First-principles data

crystal & symmetry & system & method & remark & result \\
\hline
Pt$_4$GeSi$_3$ & Pm, No. 6 & - & GGA-PBEsol & - & density of states within about 0.4 eV of the Fermi level 0.259 states/eV per atom \\
CoNi$_3$Si$_8$ & Cmmm, No. 65 & - & LDA & - & density of states within about 0.4 eV of the Fermi level 0.216 states/eV per atom \\
TiIrSi$_2$ & P2$_1$/m, No. 11 & neutral iridium-on-silicon antisite (6-fold site), 32-atom supercell & r²SCAN & - & density of states within about 0.4 eV of the Fermi level 0.481 states/eV per atom \\
Ru$_3$IrO$_8$ & R$\bar{3}$, No. 148 & chlorine at the oxygen position (next to 3 Ru), 1-in-16 replacement & GGA-PBE & - & density of states within about 0.4 eV of the Fermi level 0.548 states/eV per atom \\
ThRhSi$_3$ & I4mm, No. 107 & aluminum at the silicon position (4-fold site), 1-in-15 replacement & r²SCAN & - & density of states within about 0.4 eV of the Fermi level 0.340 states/eV per atom \\
rock-salt ZnS & - & - & AM05 & doubtful & density of states within about 0.4 eV of the Fermi level 0.097 states/eV per atom \\
Zr2CN & P-3m1 & B substituting for C (site 2 of 2), 1 in 9 & LAK & - & density of states within about 0.4 eV of the Fermi level 0.214 states/eV per atom \\
TiCo$_2$NiSi$_5$ & Imm2, No. 44 & tungsten at the titanium position, 1-in-4 replacement & r²SCAN & - & density of states within about 0.4 eV of the Fermi level 0.324 states/eV per atom \\
KLaIrO$_4$ & I4mm, No. 107 & nitrogen at the oxygen position (next to 1 Ir), 5% N-doped & GGA-PBEsol & doubtful & density of states within about 0.4 eV of the Fermi level 0.515 states/eV per atom \\
Fe$_5$ZnO$_8$ & F$\bar{4}$3m, No. 216 & neutral iron vacancy (6-fold site), 28-atom supercell & GGA-PBEsol & doubtful & density of states within about 0.4 eV of the Fermi level 0.626 states/eV per atom \\
Ba$_2$NbZrO$_6$ & P4/mmm, No. 123 & - & GGA-PBEsol & - & density of states within about 0.4 eV of the Fermi level 0.202 states/eV per atom \\
Ti3HfCN3 & R3m & neutral Hf vacancy, under +4.5% of biaxial strain in the (0001) plane, 32-atom cell & GGA-PBEsol & - & density of states within about 0.4 eV of the Fermi level 0.319 states/eV per atom \\
MoSiC$_2$ & P3m1, No. 156 & - & GGA-PBE & - & density of states within about 0.4 eV of the Fermi level 0.482 states/eV per atom \\
PdNiSi & P31m, No. 157 & germanium at the silicon position (next to 6 Ni and 3 Pd), 1-in-9 replacement & r²SCAN & - & density of states within about 0.4 eV of the Fermi level 0.268 states/eV per atom \\
Ag$_3$HgLi$_{12}$ & Pm$\bar{3}$m, No. 221 & - & GGA-PBE & - & density of states within about 0.4 eV of the Fermi level 0.383 states/eV per atom \\
hexagonal FeTe & P63/mmc & (11-20) surface, 8.0 Å film & GGA-PBEsol & - & density of states within about 0.4 eV of the Fermi level 1.148 states/eV per atom; spin polarisation near the Fermi level -38.55 %; largest spin moment on one atom 1.653 μB \\